DFT results

crystal & theory & remark & result \\
\hline
NbC/AlN (12 ML)/GaN at a strain of +0% with In in channel plane 2 & PBE & planes in order from the GaN & sheet density 21.0 10¹²/cm²; mean barrier height 1.99 eV; least buckling of a nitride plane 0.58 Å; depth of the electron gas 3.83 Å; subband splitting 0.822 eV \\
NbN on nitride planes Al·Al·Al·Al·Al·Al·Al·In·Al·Al·Al·Al on GaN at +0% strain, In in channel plane 3 & LDA & planes in order from the GaN & sheet density 18.1 10¹²/cm²; least buckling of a nitride plane 0.54 Å; depth of the electron gas 5.49 Å; subband splitting 0.954 eV \\
Hf on nitride planes Al·Ga·Al·Al·Ga·Al·Al·Ga·Al·Al on GaN at −1% strain & PBE & planes in order from the GaN & sheet density 9.45 10¹²/cm²; mean barrier height 1.05 eV; least buckling of a nitride plane 0.59 Å; depth of the electron gas 13.3 Å; subband splitting 0.315 eV \\
HfN on nitride planes Al·Ga·Al·Ga·Al·Ga on GaN at +0% strain, In in channel plane 5 & PBE & planes in order from the GaN & sheet density 16.8 10¹²/cm²; mean barrier height 0.754 eV; least buckling of a nitride plane 0.58 Å; depth of the electron gas 9.83 Å; subband splitting 0.733 eV \\
TiC/AlN (14 ML)/GaN at −0.4% strain with In in channel layer 2 & GGA-PBEsol & planes in order from the GaN & sheet density 22.5 10¹²/cm²; mean barrier height 2.14 eV; least buckling of a nitride plane 0.57 Å; depth of the electron gas 3.60 Å; subband splitting 0.876 eV \\